DFT results

According to r²SCAN+rVV10, harmonic, tetragonal AuY$_{5}$Te$_{4}$ (space group I4/m, No. 87) (element: Au) has an RMS displacement of Au along one axis at 298 K (r2SCAN) of 0.091 Å.